First-principles data

According to GGA-PBE, Sc6Ni7Ga16 (space group Fm-3m) has a maximum site-projected spin moment of 0.000 μB.
According to r²SCAN+rVV10, PbSiN2 (space group P3m1) (-0.5% biaxial strain in the (0001) plane) has a calculated bandgap of 1.20 eV.
At the MACE-MPA-0 (machine-learned potential) level, CoTe2 (space group P63/mmc) (remark: doubtful: it includes the strain energy of another functional's geometry) shows a formation energy per atom of -0.07 eV atom⁻¹. Measurements on CoTe2 (Pnnm) find a formation enthalpy of -19.5 kcal/mol (measured at 603-723 K, corrected to 298 K with estimated heat capacity change, emf cell).
At the HSE level, Pb4SnSe5 (space group I4/mmm) shows a calculated bandgap of 0.50 eV.
At the GFN1-xTB (tight binding) level, ordered Si0.5Sn0.5 (space group Pmma) (-2.4% equibiaxial strain in (001), other strain components zero) shows an E_strained − E_unstrained of 16.21 meV per atom and an average in-plane stress (σxx + σyy)/2 (tensile > 0) of -4.236 GPa.
At the PET-OMAD-S (machine-learned potential) level, TaVN2 (space group P-6m2) (+2% biaxial strain in the (0001) plane) shows a mean atomic volume of 9.9 Å^3/atom.
According to GGA-PBEsol, AgBSi (space group P6_3/mmc) (external pressure of 7.5 GPa) has a volume change of -5.750 %.
According to PET-OMat-S+D3(BJ) (machine-learned potential), PbZnSeTe (space group Pmm2) has a mean atomic volume of 29.3 Å^3/atom.
At the PBE+D3(BJ) level, ordered W0.5Mo0.5Se2 (space group P-6m2) (+2.4% equibiaxial strain in (0001), other strain components zero) (remark: without LO-TO splitting) shows an ω_max(Γ) of 341 cm-1.
At the GGA-PBE level, antifluorite lithium selenide (+1% isotropic strain within the (110) plane) shows an E_strained − E_unstrained of 0.729 meV per atom and an average in-plane stress (σxx + σyy)/2 (tensile > 0) of 0.751 GPa.
According to GGA-PBEsol, CoNiSi2 (space group P21) (on the lattice of RuNiSi2) has a calculated bandgap of 0.00 eV.
At the GGA-PBE level, Ta5SbAs3 (space group Cm) (+2% isotropic strain within the (001) plane) shows a density of states within about 0.2 eV of the Fermi energy of 0.368 states/eV per atom.